Calculated properties

## SnSrCs₂I₆ (P4/mmm)
r2SCAN+rVV10 results
theoretical density: 4.16 g/cc
formation energy with respect to competing phases: 53 meV atom⁻¹
cohesive energy per atom: 3.01 eV per atom

## MnLi₂OS (Imma)
r²SCAN results
theoretical density: 3.16 g/cc
formation energy with respect to competing phases: 20 meV atom⁻¹
cohesive energy per atom: 4.09 eV per atom